At the r2SCAN level, TiTa4 (#166) (-3.6% (0001) biaxial strain) (remark: without LO-TO splitting) shows a highest optical phonon frequency at Γ of 197 cm⁻¹.
At the PET-OMat-S+D3(BJ) (machine-learned potential) level, Co2SbAsS2 (#4) (uniaxially strained by +3% along [001]) (remark: without LO-TO splitting) shows a highest optical phonon frequency at Γ of 380 cm⁻¹.
At the PET-OMat-S (machine-learned potential) level, Ti4CuInN2 (P-6m2) (remark: without LO-TO splitting) shows a highest optical phonon frequency at Γ of 583 cm⁻¹.
At the PET-MAD-S 1.6 (machine-learned potential) level, Rb2PdF2Br2 (#25) (remark: without LO-TO splitting) shows a highest optical phonon frequency at Γ of 429 cm⁻¹.
According to AM05, Hf2NbSb (#123) (remark: without LO-TO splitting) has a highest optical phonon frequency at Γ of 206 cm⁻¹.
According to r2SCAN, Mg4ZnS2Se3 (#44) (+0.75% (001) biaxial strain) (remark: without LO-TO splitting) has a highest optical phonon frequency at Γ of 367 cm⁻¹.
At the PET-MAD-S 1.6 (machine-learned potential) level, SrMgAl4 (#191) (uniaxially strained by +1% along [11-20]) (remark: without LO-TO splitting) shows a highest optical phonon frequency at Γ of 316 cm⁻¹.
At the r2SCAN level, ZrNi2Cd3 (#191) (remark: without LO-TO splitting) shows a highest optical phonon frequency at Γ of 287 cm⁻¹.
At the HSE06 level, NbIrPb (#216) (remark: without LO-TO splitting) shows a highest optical phonon frequency at Γ of 184 cm⁻¹.
At the PBEsol level, HfAu (#129) (remark: without LO-TO splitting) shows a highest optical phonon frequency at Γ of 163 cm⁻¹.
According to r2SCAN, Cu3PSSe3 (Cm) (remark: without LO-TO splitting) has a highest optical phonon frequency at Γ of 406 cm⁻¹.
According to MACE-MPA-0 (machine-learned potential), TiPdAl (#194) (remark: without LO-TO splitting) has a highest optical phonon frequency at Γ of 297 cm⁻¹.